Q: What does DD-PBE0 give for interstitial H in amorphous In2O3 (in cells of 150 atoms) (remark: a learned potential made the glass; not checked against measurements; leaves out levels buried in the valence band; some of its traps are shallow in r2SCAN, and may ionise in a larger cell)?
A: The site standard deviation of the occupied KS defect level for hydroxyl plus two trapped electrons at charge -1 is 0.28 eV.

Task: estimate the BEEF-vdW on rescaled rev-vdW-DF2 geometries result for atomic O on the TiN(100) surface (1.4 O atoms/nm², most stable site) (remark: the same calculation in rev-vdW-DF2 missed its lab check on pure metals).
Answer: O adsorption energy E_ads referenced to gas-phase H₂O minus H₂ (negative values are exothermic) -0.65 eV

Task: estimate the r²SCAN ΔSCF on r²SCAN+rVV10 geometries result for a C atom (bonded to 3 H and Si; one of 6 alike) of intact adsorbed SiMe3(NHSiMe3) on bare RuAl(110) (coverage 1.00 per nm²) (remark: not checked against measurements; at best metastable, as a reacted form is lower; the hole is probably overscreened in this small cell; a charge-transfer final state, so the main line may lie higher).
Answer: core-level C 1s binding-energy shift (relative to C bonded to 3 H and Si in gaseous SiMe3(NHSiMe3), after adding the adsorbate-free surface's work function) 0.14 eV

Task: estimate the r²SCAN on r²SCAN+rVV10 geometries result for HfS2 (P-3m1) with Ta on 11.1% of the Hf sites (1.7×10²¹ cm⁻³) (bulk layered crystal, periodic array of neutral dopants, at the undoped r2SCAN+rVV10 lattice, no spin-orbit coupling) (remark: not checked against measurements; one dopant per cell can't show mixed charge states).
Answer: ratio of free-electron concentration to dopant concentration 1